Calculated properties

r²SCAN run on cubic CoAl intermetallic (space group Pm-3m, No. 221), in biaxial tension in (100), equal strains in the plane, free along its normal (remark: run without spin, though a magnetic state lies lower at the highest stress; past the first instability in r2SCAN) finished: shortest Co–Al bond length at peak stress among bonds present in the unstrained crystal = 2.72 angstrom, longest Co-Al distance at maximum stress among pairs that are neighbours in the undeformed lattice = 2.72 angstrom